We ran HSE06 on MnIr7 (space group Fm-3m, No. 225) (remark: not the ground state; doubtful) and found that its G_VRH is 205.4 GPa, its polycrystalline Young's modulus (Hill) is 512.7 GPa, its elastic stiffness constant C11 is 541.5 GPa, its elastic stiffness constant C12 is 238.2 GPa, its elastic stiffness constant C44 is 251.7 GPa and its polycrystalline Poisson's ratio ν (Hill average) is 0.248.